First-principles data

Task: estimate the DFT-LDA result for ordered YPtSn0.75Ge0.25 (No. 215) (remark: doubtful: it includes the strain energy of another functional's geometry).
Answer: energy of mixing from YPtSn and YPtGe in the F-43m structure 9.343 meV/atom